{"formula": "α-cristobalite SiO2(101) with 4.9 single silanols per nm²", "case": "band of the antisymmetric Hf-O stretch of O bonded to C and Hf (one mode per cell) at the reacting site after the step O-H* + Hf(OEt)4 → O-Hf(OEt)3* + EtOH, 1.6 nm² cell", "xc": "r²SCAN+rVV10", "remark": "not checked against measurements; the product may have lower forms", "IR intensity per cell from the dynamic dipole normal to the surface [km/mol]": 3.0}